{"compound": "Ni5O8 (100) surface", "space_group": "No. 12", "system": "13.5 Å film", "method": "r2SCAN+rVV10", "remark": "not the ground state", "net magnetic moment μ [μ_B/atom]": 0.31}
{"compound": "SnGe3STe2Se", "space_group": "No. 1", "method": "vdW-DF-cx", "remark": "doubtful: it includes the strain energy of another functional's geometry", "formation enthalpy [eV/atom]": -0.23}
{"compound": "MgAuIn", "system": "(110) film, about 9 Å thick, with Ag for the outermost Au", "method": "r²SCAN", "work function [eV]": 4.08}
{"compound": "Al6Cu3Rh (11-20) surface", "space_group": "No. 156", "system": "8.3 Å film", "method": "PBEsol", "work function [eV]": 4.66}
{"compound": "Hg2SiS4 (101) surface", "space_group": "No. 121", "system": "15.1 Å film", "method": "PET-OMat-S (machine-learned potential)", "specific surface energy [J m-2]": 0.09}
{"compound": "InPtRhSc", "space_group": "No. 119", "method": "MACE-MPA-0 (machine-learned potential)", "B0 [GPa]": 155}
{"compound": "cubic DyH2", "method": "PBEsol", "cell parameter a [angstrom]": 5.197, "density [g/cm^3]": 7.786, "mean nearest-neighbour distance [angstrom]": 2.250, "minimum interatomic distance [angstrom]": 2.250, "observed": "a = 5.206 Å (β (fluorite), 300 K), density 7.76 g/cm³ (fluorite)"}
{"compound": "Pd12Ti3Zr", "space_group": "No. 123", "system": "Va_Pd^{×} defect (site 4 of 5), 32-atom cell, from the pure elements", "method": "r²SCAN", "formation enthalpy [eV]": 2.17}
{"compound": "AlPd2Ni4Ti5", "space_group": "No. 44", "method": "LDA", "electronic DOS in a window of about ±0.4 eV centered on the Fermi energy [states/eV per atom]": 1.102, "largest atomic spin magnetic moment [μ_B]": 0.000}
{"compound": "CaSn2Br6", "space_group": "C2/m", "system": "sheet, 1 layer", "method": "r2SCAN-L", "calculated energy band gap [eV]": 2.85}
{"compound": "MoNbN (100) surface", "space_group": "No. 129", "system": "10.8 Å film", "method": "HISS", "electronic DOS in a window of about ±0.2 eV centered on the Fermi energy [states/eV per atom]": 0.358}
{"compound": "Ra2TeF2 (100) surface", "space_group": "No. 139", "system": "8.9 Å film", "method": "HLE16", "ionization potential [eV]": 2.88}